## Y2FeC4 in Ibam, neutral iron-on-yttrium antisite, cell size N_atoms = 28
DFT (r2SCAN) results
density of electronic states g(E) within roughly 0.4 eV on either side of the Fermi level: 0.244 states/eV per atom
spin polarisation near the Fermi level: -4.12 %
total spin magnetic moment of the cell: 5.032 μB
largest on-site spin moment: 3.129 μB

## Sc5Sb4S in I4/mmm, (100) surface, thickness t = 8.1 Å
HSEsol results
electron work function: 3.92 eV

## BaPdP in P-6m2, (11-20) surface, thickness t = 4.2 Å
DFT (r2SCAN) results
mean nearest-neighbor separation: 2.591 Å
vertical distance between the film's topmost and bottommost nuclei: 2.376 Å
separation of the closest pair of atoms: 2.218 Å

## Sc6Mn3AlGa2C3 in C2/m
PET-OMat-S (machine-learned potential) results
average volume per atom: 15.3 Å^3/atom

## ScMo2Al4 in I4/mmm
DFT-PBEsol results
bulk modulus B: 144 GPa

## CaSb in P-62m, neutral vacant calcium site (site 2 of 2), 36-atom simulation cell, Sb-rich chemical potentials
hybrid DFT (HSE06) results
remark: doubtful: it includes the strain energy of another functional's geometry
E_f: 1.76 eV

## triclinic CaSi2O5, antimony dopant on a silicon site (site 5 of 5), 1-in-8 replacement
DFT (r2SCAN) results
total spin magnetic moment of the cell: 1 μB
largest on-site spin moment: 0.237 μB

## Ti3CrN4 in Pmmm, neutral chromium-on-titanium antisite (site 1 of 2), 32-atom supercell, elemental reference states
DFT (r2SCAN) results
E_f: 2.32 eV

## IrCoGa2 in Fm-3m, neutral iridium-on-gallium antisite, 32-atom supercell, elemental reference states
DFT-PBEsol results
E_f: 1.99 eV

## L12 VPd3, (111) surface, thickness t = 8.9 Å
DFT (r2SCAN) results
electron work function: 4.61 eV

## Hf2Zr3TiFeSe2 in Cm
DFT-PBEsol results
density of electronic states g(E) within roughly 0.4 eV on either side of the Fermi level: 0.774 states/eV per atom
ΔE_mix vs. P31m Hf3Zr3FeSe2 and P31m Zr3Ti3FeSe2: 22.52 meV/atom

## Mg3Sn2ZnO6 in Pm, neutral O vacancy (next to 1 Mg and 3 Sn), 24-atom cell
r2SCAN+D3(BJ) results
calculated widest DOS gap near the Fermi level EF: 0.627 eV
calculated E_LUMO − E_HOMO: 0.627 eV

## ScAgSn in P63mc, (10-10) surface, thickness t = 3.9 Å
DFT (LDA) results
remark: doubtful: it includes the strain energy of another functional's geometry
γ_surf: 1.51 J m⁻²

## Hf2ZrNi in P4/mmm, (110) surface, thickness t = 11.2 Å
DFT-PBEsol results
γ_surf: 1.83 J m⁻²

## antiperovskite rubidium auride oxide in Pm-3m, neutral vacant oxygen site, cell size N_atoms = 40
r2SCAN+D3(BJ) results
total spin magnetic moment of the cell: 0.094 μB
largest on-site spin moment: 0.003 μB

## Nb3MoN4 in Amm2
DFT-PBEsol results
E_f: -1.18 eV per atom

## Zn2SiO4 in I-42d, As substituting for Zn, 1 in 8
DFT-PBEsol results
lattice parameter a: 7.153 Å
c-axis length: 6.398 Å
mean distance between the dopant and its 4 nearest neighbours: 2.197 Å
relative variation of the volume per atom: 3.340 %

## LaZn2In, film, in (001) orientation,, thickness: approx. 8 Å, indexing: ordered cell, substitution: Sn for outermost In
DFT-PBEsol results
electron work function: 3.31 eV

## TiTa8 in I4/mmm, (100) surface, thickness t = 4.9 Å
DFT (r2SCAN) results
γ_surf: 2.66 J m⁻²

## Zr2Ge in I4/mcm, (101) surface, 10.4 Å film
PET-MAD-S 1.6 (machine-learned potential) results
γ_surf: 1.82 J m⁻²

## CoAuIn in P3m1
MACE-MPA-0 (machine-learned potential) results
remark: without LO-TO splitting
highest optical phonon frequency at Γ: 164 cm^-1

## HfCo6As4 in P-6m2
SG4 results
density of electronic states g(E) within roughly 0.4 eV on either side of the Fermi level: 0.744 states/eV per atom

## La5YIn6 in Immm, (001) surface, 8.2 Å film
hybrid DFT (HSE06) results
electron work function: 3.16 eV

## MgZrRhNi in F-43m
hybrid DFT (HSE06) results
density of electronic states g(E) within roughly 0.4 eV on either side of the Fermi level: 0.536 states/eV per atom